First-principles data

Ga5SeS4 (Immm) / PET-OMAD-S (machine-learned potential) / shear modulus (Hill average): 25.24 GPa / Young's modulus (Hill average): 67.32 GPa / Poisson's ratio (Hill average): 0.334 / longitudinal speed of sound in a polycrystal: 4.454 km/s / transverse speed of sound in a polycrystal: 2.224 km/s / elastic Debye temperature: 283.0 K